DFT results

Task: estimate the rev-vdW-DF2 result for the reaction Zr(cyclo[C(CH2)CHCHCHCH])(CH3O)(MeCp)(CH3)* → Zr(CH3O)(MeCp)(CH3)* + cyclo[C(CH2)CHCHCHCH]* on Si-terminated ZrSi2(021) (axes c < a < b).
Answer: stretched Zr-C bond length in the TS geometry (bond breaking) 2.64 Å, absolute value of the transition-state imaginary frequency, frozen slab 34 cm^-1, net QTAIM charge on the adsorbate in the transition state -0.64 e and ZPE difference between transition state and initial state -0.07 eV